oxygen-deficient antipolar Pbca Hf<sub>0.5</sub>Zr<sub>0.5</sub>O<sub>2</sub> with cation fractions of 12.5% La and 6.25% Si compensated by vacancies at 3.12% of the oxygen positions (σ = 0, single SQS configuration, Hf<sub>13</sub>Zr<sub>13</sub>La<sub>4</sub>Si<sub>2</sub>O<sub>62</sub>) was studied in r2SCAN (remark: not checked against measurements), where its energy above the polar orthorhombic phase (Pca2_1) equals 3.9 meV per formula unit. Hf<sub>0.5</sub>Zr<sub>0.5</sub>O<sub>2</sub> in the tetragonal P42/nmc structure with Gd replacing 18.8% of the cations, charge-balanced by vacancies on 4.69% of the O sites (σ = 0, single SQS configuration, Hf<sub>13</sub>Zr<sub>13</sub>Gd<sub>6</sub>O<sub>61</sub>) was studied in r²SCAN+rVV10 (remark: this method missed its lab check; the polar phase is strongly distorted; a more distorted form of the stress-free polar phase is lower; the tetragonal cell is distorted, and is tetragonal only on average; nearer to cubic than to tetragonal), where its energy above the polar orthorhombic phase (Pca2_1) equals -83.0 meV per formula unit. HfO<sub>2</sub> in the centrosymmetric orthorhombic Pbcn structure with lanthanum substituting for 6.25% of the cations and fluorine for 3.12% of the anions (σ = 0, single SQS configuration, Hf<sub>30</sub>La<sub>2</sub>O<sub>62</sub>F<sub>2</sub>) was studied in PBEsol (remark: not checked against measurements), where its energy above the polar orthorhombic phase (Pca2_1) equals 55.5 meV per formula unit. Within LDA, antipolar orthorhombic (Pbca) HfO2 with La on 6.25% of the cation sites and Mo on 3.12% of the cation sites (stress-free, one quasi-random Hf29La2MoO64 cell) (remark: not checked against measurements) is found to have an energy above the polar orthorhombic phase (Pca2_1) of -18.6 meV per formula unit. Within PBEsol, non-polar orthorhombic (Pbcn) HfO2 with La on 3.12% of the cation sites and F on 1.56% of the anion sites (stress-free, one quasi-random Hf31LaO63F cell) (remark: not checked against measurements) is found to have an energy above the polar orthorhombic phase (Pca2_1) of 58.8 meV per formula unit. antipolar orthorhombic (Pbca) HfO2 with Zr on 50% of the cation sites, with the dopants filling adjacent cation planes in turn, normal to the polar phase's c axis (Hf<sub>16</sub>Zr<sub>16</sub>O<sub>64</sub> periodic cell, no epitaxial constraint, relaxed lattice) was studied in r²SCAN+rVV10 (remark: not checked against measurements), where its energy above the polar orthorhombic phase (Pca2_1) equals -16.8 meV per formula unit. Within r²SCAN+rVV10, non-polar orthorhombic (Pbcn) Hf0.5Zr0.5O2 with Y on 12.5% of the cation sites and Ta on 12.5% of the cation sites (stress-free, one quasi-random Hf12Zr12Y4Ta4O64 cell) (remark: not checked against measurements) is found to have an energy above the polar orthorhombic phase (Pca2_1) of 61.4 meV per formula unit. La,F-codoped t-HfO<sub>2</sub> (P42/nmc) with 12.5% La on the cation sublattice and 6.25% F on the anion sublattice (σ = 0, single SQS configuration, Hf<sub>28</sub>La<sub>4</sub>O<sub>60</sub>F<sub>4</sub>) was studied in PBEsol (remark: the same calculation in r2SCAN+rVV10 missed its lab check; the tetragonal cell is distorted, and is tetragonal only on average), where its energy above the polar orthorhombic phase (Pca2_1) equals 12.0 meV per formula unit. Within r²SCAN+rVV10, tetragonal (P42/nmc) Hf0.5Zr0.5O2 with La on 6.25% of the cation sites and compensating vacancies on 1.56% of the O sites (stress-free, one quasi-random Hf15Zr15La2O63 cell) (remark: this method missed its lab check; the tetragonal cell is distorted, and is tetragonal only on average) is found to have an energy above the polar orthorhombic phase (Pca2_1) of 17.1 meV per formula unit. Within PBEsol, O-deficient, Nd-doped monoclinic ZrO<sub>2</sub> (P21/c), 6.25% of cation sites holding Nd and 1.56% of O sites empty for charge neutrality (σ = 0, single SQS configuration, Zr<sub>30</sub>Nd<sub>2</sub>O<sub>63</sub>) (remark: not checked against measurements) is found to have an energy above the polar orthorhombic phase (Pca2_1) of -31.5 meV per formula unit. Sn-doped antipolar orthorhombic Pbca HfO<sub>2</sub> with 6.25% of the cation sites occupied by Sn (σ = 0, single SQS configuration, Hf<sub>30</sub>Sn<sub>2</sub>O<sub>64</sub>) was studied in r2SCAN (remark: not checked against measurements), where its energy above the polar orthorhombic phase (Pca2_1) equals -14.0 meV per formula unit. Within r²SCAN+rVV10, Hf<sub>0.5</sub>Zr<sub>0.5</sub>O<sub>2</sub>:Al,Si (P21/c monoclinic), Al on 12.5% and Si on 6.25% of cation sites, compensating vacancies on 3.12% of O sites (σ = 0, single SQS configuration, Hf<sub>13</sub>Zr<sub>13</sub>Al<sub>4</sub>Si<sub>2</sub>O<sub>62</sub>) (remark: not checked against measurements; the polar phase is strongly distorted) is found to have an energy above the polar orthorhombic phase (Pca2_1) of -80.1 meV per formula unit. Within r²SCAN+rVV10, antipolar orthorhombic ZrO<sub>2</sub> (space group Pbca) in which gallium substitutes for 6.25% of the cations and fluorine for 3.12% of the anions (σ = 0, single SQS configuration, Zr<sub>30</sub>Ga<sub>2</sub>O<sub>62</sub>F<sub>2</sub>) (remark: not checked against measurements) is found to have an energy above the polar orthorhombic phase (Pca2_1) of 1.6 meV per formula unit. oxygen-deficient antipolar Pbca Hf<sub>0.5</sub>Zr<sub>0.5</sub>O<sub>2</sub> with cation fractions of 12.5% Y and 6.25% Ti compensated by vacancies at 3.12% of the oxygen positions (σ = 0, single SQS configuration, Hf<sub>13</sub>Zr<sub>13</sub>Y<sub>4</sub>Ti<sub>2</sub>O<sub>62</sub>) was studied in LDA (remark: not checked against measurements), where its energy above the polar orthorhombic phase (Pca2_1) equals -2.5 meV per formula unit. the P21/c monoclinic phase of HfO<sub>2</sub> with Y dopants on 6.25% of cation sites and Nb co-dopants on 6.25% (σ = 0, single SQS configuration, Hf<sub>28</sub>Y<sub>2</sub>Nb<sub>2</sub>O<sub>64</sub>) was studied in r²SCAN+rVV10 (remark: not checked against measurements), where its energy above the polar orthorhombic phase (Pca2_1) equals -35.9 meV per formula unit. Within r2SCAN, antipolar orthorhombic (Pbca) HfO<sub>2</sub> doped with 12.5 cat.% Y, charge-compensated by oxygen vacancies on 3.12% of the O sites (σ = 0, single SQS configuration, Hf<sub>28</sub>Y<sub>4</sub>O<sub>62</sub>) (remark: not checked against measurements) is found to have an energy above the polar orthorhombic phase (Pca2_1) of -3.1 meV per formula unit. Within r2SCAN, Al,Ga-codoped t-ZrO<sub>2</sub> (P42/nmc) with 6.25% Al and 6.25% Ga on the cation sublattice and 3.12% of O sites vacant for charge compensation (σ = 0, single SQS configuration, Zr<sub>28</sub>Al<sub>2</sub>Ga<sub>2</sub>O<sub>62</sub>) (remark: the same calculation in r2SCAN+rVV10 missed its lab check; the polar phase is strongly distorted; the tetragonal cell is distorted, and is tetragonal only on average) is found to have an energy above the polar orthorhombic phase (Pca2_1) of -20.3 meV per formula unit. Within HSE06 on r²SCAN+rVV10 geometries, Ce-doped Pbcn Hf<sub>0.5</sub>Zr<sub>0.5</sub>O<sub>2</sub> (3.12 cat.% Ce) (σ = 0, single SQS configuration, Zr<sub>16</sub>Hf<sub>15</sub>CeO<sub>64</sub>) (remark: not checked against measurements) is found to have an energy above the polar orthorhombic phase (Pca2_1) of 21.3 meV per formula unit. Within r2SCAN, lanthanum and molybdenum co-doped tetragonal-phase HfO<sub>2</sub> (P42/nmc), at 12.5% and 6.25% of cation sites, respectively (σ = 0, single SQS configuration, Hf<sub>26</sub>La<sub>4</sub>Mo<sub>2</sub>O<sub>64</sub>) (remark: the same calculation in r2SCAN+rVV10 missed its lab check; the tetragonal cell is distorted, and is tetragonal only on average) is found to have an energy above the polar orthorhombic phase (Pca2_1) of -18.8 meV per formula unit. Al,F-codoped t-HfO<sub>2</sub> (P42/nmc) with 3.12% Al on the cation sublattice and 1.56% F on the anion sublattice (σ = 0, single SQS configuration, Hf<sub>31</sub>AlO<sub>63</sub>F) was studied in PBEsol (remark: the same calculation in r2SCAN+rVV10 missed its lab check; the tetragonal cell is distorted, and is tetragonal only on average), where its energy above the polar orthorhombic phase (Pca2_1) equals 49.7 meV per formula unit. oxygen-deficient antipolar Pbca Hf<sub>0.5</sub>Zr<sub>0.5</sub>O<sub>2</sub> with cation fractions of 12.5% Gd and 6.25% Ge compensated by vacancies at 3.12% of the oxygen positions (σ = 0, single SQS configuration, Hf<sub>13</sub>Zr<sub>13</sub>Gd<sub>4</sub>Ge<sub>2</sub>O<sub>62</sub>) was studied in r2SCAN (remark: not checked against measurements), where its energy above the polar orthorhombic phase (Pca2_1) equals 7.9 meV per formula unit. monoclinic P21/c ZrO<sub>2</sub> with 3.12% Ca substitution on the cation sublattice and, on the O sublattice, 1.56% charge-compensating plus 1.56% uncompensated vacancies (σ = 0, single SQS configuration, Zr<sub>31</sub>CaO<sub>62</sub>) was studied in r²SCAN+rVV10 (remark: not checked against measurements), where its energy above the polar orthorhombic phase (Pca2_1) equals -22.2 meV per formula unit. antipolar orthorhombic Hf<sub>0.5</sub>Zr<sub>0.5</sub>O<sub>2</sub> (space group Pbca) with substitutional tin at 6.25% of cation sites and charge-uncompensated vacancies at 3.12% of O sites (σ = 0, single SQS configuration, Hf<sub>15</sub>Zr<sub>15</sub>Sn<sub>2</sub>O<sub>62</sub>) was studied in r2SCAN (remark: not checked against measurements), where its energy above the polar orthorhombic phase (Pca2_1) equals -7.0 meV per formula unit. Within PBEsol, gadolinium and tantalum co-doped tetragonal-phase ZrO<sub>2</sub> (P42/nmc), at 3.12% and 3.12% of cation sites, respectively (σ = 0, single SQS configuration, Zr<sub>30</sub>GdTaO<sub>64</sub>) (remark: the same calculation in r2SCAN+rVV10 missed its lab check) is found to have an energy above the polar orthorhombic phase (Pca2_1) of 23.2 meV per formula unit. gallium and niobium co-doped tetragonal-phase ZrO<sub>2</sub> (P42/nmc), at 6.25% and 6.25% of cation sites, respectively (σ = 0, single SQS configuration, Zr<sub>28</sub>Ga<sub>2</sub>Nb<sub>2</sub>O<sub>64</sub>) was studied in PBEsol (remark: the same calculation in r2SCAN+rVV10 missed its lab check), where its energy above the polar orthorhombic phase (Pca2_1) equals 2.8 meV per formula unit. oxygen-deficient antipolar Pbca HfO<sub>2</sub> with cation fractions of 6.25% Gd and 3.12% Ce compensated by vacancies at 1.56% of the oxygen positions (σ = 0, single SQS configuration, Hf<sub>29</sub>Gd<sub>2</sub>CeO<sub>63</sub>) was studied in PBEsol (remark: not checked against measurements), where its energy above the polar orthorhombic phase (Pca2_1) equals -9.0 meV per formula unit. Within r2SCAN, Hf<sub>0.5</sub>Zr<sub>0.5</sub>O<sub>2</sub> in the orthorhombic Pbcn structure with 12.5% Lu and 12.5% Ta substitution on the cation sublattice (σ = 0, single SQS configuration, Hf<sub>12</sub>Zr<sub>12</sub>Lu<sub>4</sub>Ta<sub>4</sub>O<sub>64</sub>) (remark: not checked against measurements) is found to have an energy above the polar orthorhombic phase (Pca2_1) of 20.4 meV per formula unit. Within r²SCAN+rVV10, antipolar orthorhombic (Pbca) Hf0.5Zr0.5O2 with Zn on 9.38% of the cation sites and compensating vacancies on 4.69% of the O sites (stress-free, one quasi-random Zr15Hf14Zn3O61 cell) (remark: not checked against measurements) is found to have an energy above the polar orthorhombic phase (Pca2_1) of -9.2 meV per formula unit. HfO<sub>2</sub>:Te (12.5 cat%) in the monoclinic P21/c phase (σ = 0, single SQS configuration, Hf<sub>28</sub>Te<sub>4</sub>O<sub>64</sub>) was studied in r²SCAN+rVV10 (remark: not checked against measurements), where its energy above the polar orthorhombic phase (Pca2_1) equals -40.4 meV per formula unit. HfO<sub>2</sub>:Nb,N (P21/c monoclinic) with 12.5% cation-site Nb and 6.25% anion-site N (σ = 0, single SQS configuration, Hf<sub>28</sub>Nb<sub>4</sub>O<sub>60</sub>N<sub>4</sub>) was studied in LDA (remark: not checked against measurements), where its energy above the polar orthorhombic phase (Pca2_1) equals -61.6 meV per formula unit. Within HSE06 on r²SCAN+rVV10 geometries, tetragonal (P42/nmc) ZrO2 with Er on 18.8% of the cation sites and compensating vacancies on 4.69% of the O sites (stress-free, one quasi-random Zr26Er6O61 cell) (remark: the same calculation in r2SCAN+rVV10 missed its lab check; the polar phase is strongly distorted; a more distorted form of the stress-free polar phase is lower; nearer to cubic than to tetragonal) is found to have an energy above the polar orthorhombic phase (Pca2_1) of -63.4 meV per formula unit. Within r²SCAN+rVV10, tetragonal (P42/nmc) Hf0.5Zr0.5O2 with Ga on 6.25% of the cation sites and Ta on 6.25% of the cation sites (stress-free, one quasi-random Hf14Zr14Ga2Ta2O64 cell) (remark: this method missed its lab check) is found to have an energy above the polar orthorhombic phase (Pca2_1) of 20.9 meV per formula unit.